First-principles data

DFT (PBEsol) run on Ni4Co(100) surface in C2/m, t_film = 10.6 Å finished: magnetic moment = 0.86 μB per atom
HISS run on SnMnTl2Cl6 in R-3 (remark: not the ground state) finished: magnetic moment = 0.50 μB per atom
LDA+SOC run on CoIr8(100) surface in I4/mmm, t_film = 4.0 Å finished: magnetic moment = 0.24 μB per atom
r2SCAN meta-GGA run on PtCoSr2O6, film, in (100) orientation,, approx. thickness 8 Å, S instead of the outermost O finished: magnetic moment = 0.35 μB per atom
DFT (PBEsol) run on IrFe5(101) surface in P4/mmm, t_film = 10.7 Å finished: magnetic moment = 2.12 μB per atom
DFT (PBEsol) run on Ti2Sm2O5S2(101) surface in I4/mmm, t_film = 11.2 Å finished: magnetic moment = 0.91 μB per atom
MS1 run on Cr(311) surface in Im-3m, t_film = 3.8 Å (remark: doubtful) finished: magnetic moment = 0.51 μB per atom
HSE06 hybrid DFT run on Mn2IrAl in F-43m, (110) surface, 4.1 Å film finished: magnetic moment = 2.31 μB per atom
r2SCAN meta-GGA run on IrCo5Ni in I4mm finished: magnetic moment = 1.52 μB per atom
HSE06 hybrid DFT run on FeCo3 in I4/mmm, (100) surface, 8.7 Å film finished: magnetic moment = 2.19 μB per atom
DFT (PBEsol) run on NiRh3(100) surface in I4/mmm, t_film = 5.6 Å (remark: doubtful) finished: magnetic moment = 0.11 μB per atom
DFT (PBEsol) run on CeOBiS2 in P4/nmm finished: magnetic moment = 0.14 μB per atom
BEEF-vdW run on Ir3FeRu, film, in (001) orientation,, thickness t ≈ 10 Å (ordered-cell indices), Pd substitution at the outermost Ir sites finished: magnetic moment = 0.37 μB per atom
HSE06 hybrid DFT run on GaMnGe in I4/mmm finished: magnetic moment = 1.19 μB per atom; vs expt.: GaMnGe (Cu2Sb type, P4/nmm): saturation moment per atom = 0.553 μB
r2SCAN meta-GGA run on Ba2MnSi3 in Fmmm finished: magnetic moment = 0.70 μB per atom
HSE06 hybrid DFT run on InCo2Mn in Fm-3m finished: magnetic moment = 1.74 μB per atom
HSE06 hybrid DFT run on RuTlCs2F6(110) surface in Fm-3m, t_film = 6.5 Å finished: magnetic moment = 0.10 μB per atom
DFT (PBEsol) run on NiPt3Co4(010) surface in Immm, t_film = 7.5 Å finished: magnetic moment = 1.18 μB per atom
PBEsol+SOC run on CrCuBaTe3(010) surface in P2_1/m, t_film = 4.2 Å finished: magnetic moment = 0.50 μB per atom
r2SCAN meta-GGA run on MnHfO4(010) surface in P2/c, t_film = 15.4 Å (remark: not the ground state) finished: magnetic moment = 0.50 μB per atom
HSE06 hybrid DFT run on NiNbO4 in C2/m, (100) surface, 11.4 Å film finished: magnetic moment = 0.17 μB per atom
r2SCAN+rVV10 run on Ti2MnS6 in C2/m finished: magnetic moment = 0.33 μB per atom
HSE12s run on CuPt3Mn(001) surface in Cmcm, t_film = 7.7 Å (remark: not the ground state) finished: magnetic moment = 1.02 μB per atom
DFT-LDA run on NiPd2, film, in (001) orientation,, ~12 Å thick ({110} of the parent cubic lattice), outermost Pd replaced by Cu finished: magnetic moment = 0.33 μB per atom
optB88-vdW run on AlCo3Mn2(010) surface in Cmmm, t_film = 5.9 Å finished: magnetic moment = 1.34 μB per atom
DFT (PBEsol) run on ULi2Br6(110) surface in C2/m, t_film = 11.4 Å finished: magnetic moment = 0.22 μB per atom
r2SCAN meta-GGA run on FeCo2Ge2 in Pmma finished: magnetic moment = 0.66 μB per atom
DFT (PBEsol) run on InRh2Pu2(100) surface in P4/mbm, t_film = 7.4 Å finished: magnetic moment = 2.04 μB per atom
DFT (PBEsol) run on NiPd2VGe2(001) surface in P2_1/m, t_film = 14.4 Å finished: magnetic moment = 0.18 μB per atom
r2SCAN meta-GGA run on Al6Pt2Ti3Ta in P3m1 finished: magnetic moment = 0.21 μB per atom
r2SCAN meta-GGA run on Sc4Ru3Co in I4/mmm, (100) surface, 4.4 Å film finished: magnetic moment = 0.31 μB per atom
DFT (PBEsol) run on CoRhIrRu2 in C2/c finished: magnetic moment = 0.15 μB per atom